amorphous gallium zinc oxide (Ga:Zn = 1:2 in atomic ratio) with interstitial hydrogen, charge -1, as a hydroxyl whose O is bonded to Zn at 1.93 Å, Zn at 1.97 Å, with the next O 1.97 Å from H by DFT (r2SCAN) (remark: a learned potential made the glass; this method's wavenumbers just missed their lab check) → harmonic O-H stretch wavenumber 3583 cm-1, O-H bond length 0.971 Å, Bader charge of H 0.58 e
layered hexagonal (held flat) Al0.75Sc0.25N with Zn on 8.33% of the cation sites and Si on 8.33% of the cation sites, stress-free, one quasi-random Al28Sc12Si4Zn4N48 cell by r2SCAN+rVV10 (remark: not checked against measurements) → lattice constant a 3.388 Å, lattice constant c 4.277 Å